First-principles data

At the PBEsol at r2SCAN's lattice level, Zr on Si's site next to interstitial O in α-quartz SiO2 [P3221] (charge -1, C1 symmetry, atom: the defect's O, with 1 Si, 1 O and 1 Zr as neighbours) shows a highest local vibrational mode (LVM) frequency with only this atom allowed to move of 538 cm⁻¹. At the r2SCAN-D4//ωB97X-D3(BJ) level, gaseous CuI (name: copper monoiodide) (remark: includes a large, rough spin-orbit shift) shows a vertical ionisation energy (VIE) of 8.72 eV. At the rev-vdW-DF2 level, Mo single atom + V_S(top) in free-standing 1H-TaS2 monolayer (as-landed position, atom supplied from below) shows a Bader partial charge of molybdenum of 0.71 e, an atomic moment of molybdenum by Hirshfeld analysis of 0.00 Bohr magnetons, a net magnetic moment (spin) of 0 Bohr magnetons, a r_min(Mo–S) of 2.32 angstrom and a r_min(Mo–Ta) of 2.71 angstrom. At the optB88-vdW//rev-vdW-DF2 level, CH2NH(a) → CH2N(a) + H(a) on the Al-terminated (001) face of θ-CuAl2 (remark: not checked against measurements) shows a reaction energy with each species adsorbed separately of 0.45 eV. At the GGA-PBEsol level, a SrTiO3–SrHfO3 perovskite superlattice with (111) orientation (repeat unit of 1 + 3 cation layers, cell fully relaxed in P21/c, pseudocubic a, b, c from shortest to longest) (remark: the same calculation in PBEsol on the r2SCAN+rVV10 structure missed its lab check) shows an ε_∞,aa of 4.82, an electronic dielectric constant ε_∞ along b of 4.83 and a high-frequency dielectric constant along c of 4.83. According to r2SCAN ΔSCF on r2SCAN+rVV10 geometries, a surface Zn atom (bonded to 3 O, and to O of the adsorbate; 1.3 Å below the adsorbate-free surface's top heavy atom; Zn-O 1.96 to 2.00 Å, Zn-adsorbate O 1.93 Å) beside intact adsorbed acetic acid on ZnO(0001) (wurtzite, hydroxylated, 5.6 bridging OH/nm²) (adsorbed at a surface density of 0.92 × 10¹⁴ per cm²) (remark: the slab has an unscreened polarization field; the slab's own field lowers the top's lines by roughly 0.2 eV against the substrate's; its calibration, in a metal, may not carry over; at best metastable, as a reacted form is lower; a bond of the surface opens) has a Zn 2p3/2 BE (vs. E_vac of the adsorbate-free surface, one-point calibration to experiment) of 1023.89 eV. At the HSE06 on r2SCAN geometries level, 30° Shockley partial dislocation with an Co interstitial in Si [Fd-3m] (Burgers vector 1/6⟨112⟩, line along ⟨110⟩, glide plane (111), core structure: glide set, with its core atoms paired along the line, one defect per 15.4 Å of line) (remark: not checked against measurements) shows an equilibrium charge state q at the dislocation core for E_F = E_VBM + E_g/2 of 1 e, a most stable charge state in the bulk with the Fermi level at mid-gap of 1 e, an ε(+1/0) − E_VBM,bulk at the core of 0.67 eV and a Fermi level above the bulk VBM at which the defect in the bulk changes between charge states +1 and 0 of 1.13 eV. At the r2SCAN+rVV10 level, ZrCl4 on amorphous Al2O3 (7.2 F per nm²) (molecular adsorption, coverage 0.90 nm⁻²) (remark: one small patch, and a learned potential made the glass; the surface is metastable, as it has a lower form; a bond of the surface opens) shows an adsorption-induced deformation energy of the surface of 1.62 eV, a distortion energy of the adsorbate, E_dist,ads of 0.95 eV, an interaction energy of adsorbate and substrate frozen in their adsorbed geometries of -4.22 eV, a nonlocal dispersion contribution to the adsorption energy of -0.55 eV, a zero-point energy change upon adsorption (ΔZPE) of 0.04 eV and a highest harmonic vibrational frequency of the adsorbate of 431 cm⁻¹. At the r2SCAN meta-GGA level, a nearest-neighbor F_i–O_i pair in zinc-blende Si0.5Ge0.5 (an ordered alloy, charge -1, Cs symmetry, atom: the defect's O, with 1 Si and 1 Ge as neighbours) (remark: the defect has a further local mode, which wasn't calculated) shows a largest eigenvalue of the on-site force-constant matrix (all other atoms held fixed) of 40.2 eV/Å², an on-site force constant along the intermediate principal axis (all other atoms fixed) of 13.6 eV/Å² and a self-force constant along the softest principal axis with the rest of the lattice frozen of 1.48 eV/Å². According to LC-ωPBE-D3(BJ)/SMD//B3LYP-D4, the hydrolysis of the Si–H bond of the silicon cluster model Si(SiH3)F2-H in water (+3 explicit H2O, pure H2O, associative) (remark: this method missed its lab check) has a Gibbs free energy of association of the separated reactants into the reactant complex at 25 °C of 19.6 kJ mol⁻¹, a G(TS1) − ΣG(isolated reactants) at 25 °C (Si–O bond formation and 2 H transfers) of 43.2 kJ mol⁻¹, a free energy of the adduct intermediate relative to the isolated reactants at 25 °C of 21.9 kJ mol⁻¹, a G_rel of the second TS (Si–H bond rupture with H transfer, 25 °C, zero at the isolated reactants) of 64.8 kJ mol⁻¹ and a ΔG_PC relative to isolated reactants (T = 25 °C) of -78.5 kJ mol⁻¹. According to GGA-PBEsol, Gd-doped wurtzite AlN with Gd on 8.33% of cation sites ((0001) growth plane, -3% biaxial strain, disorder represented by a single quasi-random Al44Gd4N48 supercell) (remark: not checked against measurements) has a static dielectric constant in the c-plane, strain-clamped of 8.79 and a static dielectric tensor component ε_33 at fixed strain of 10.34. At the r2SCAN meta-GGA level, vulcanite CuTe [Pmmn] (r2SCAN-optimized geometry with lattice parameters a < b < c) (remark: without dispersion, so weakly bound layers or chains may lie too far apart; the lattice has imaginary phonons at 295 K in one or more functionals) shows an areal ballistic conductance for transport normal to the (111) plane of 0.600 ×10¹⁵ S/m². At the harmonic transition-state theory on r2SCAN+rVV10//rev-vdW-DF2 level, the reaction CH3CHCH* → CH3CCH* + H* on Al-terminated Al3Ti(110) (remark: the same calculation in rev-vdW-DF2 missed its lab check on barriers) shows a decadic logarithm of the forward rate coefficient in s⁻¹ at 200 °C of 6.2, a decadic logarithm of the forward rate coefficient in s⁻¹ at 300 °C of 7.3, a decadic logarithm of the forward rate coefficient in s⁻¹ at 400 °C of 8.1 and a log10 of the reverse rate constant in s⁻¹ at 300 °C, per site at unit coverages of 7.0. At the DD-PBE0 level, nitrogen substituting for oxygen in amorphous indium gallium zinc oxide (In:Ga:Zn = 2:2:1) (on a threefold-coordinated O site with Ga (1.82, 1.86 Å) and Zn (1.95 Å) neighbors in the pristine host) (remark: a learned potential made the glass; not checked against measurements, and a related check on crystals missed; a single hole may be bound too weakly; one site in one model) shows a (1+/0) CTL below the CBM of 1.39 eV, a (0/1-) CTL below the CBM of 0.48 eV, a (1+/0) CTL above the VBM of 2.05 eV and a (0/1-) CTL above the VBM of 2.96 eV. At the PBEsol + non-self-consistent spin-orbit coupling on rescaled r2SCAN geometries level, a free-standing (110) slab, 1.74 nm thick, of Ag [Fm-3m] (12 monolayers) shows a density of states at the Fermi level of 0.291 states/(eV atom). According to HSE06 hybrid DFT, interstitial oxygen near the interface between amorphous Al2O3 and the underlying amorphous InGaZnO4 (5.0 Å from interface 2 in a-Al2O3, coordinated by 2 Al and 1 O in the 0 charge state and by 3 Al in the -2 charge state) (remark: one site in one model; not converged with the cell's size; this method missed its lab check) has an effective correlation energy U_eff at charge state -1 of -0.55 eV.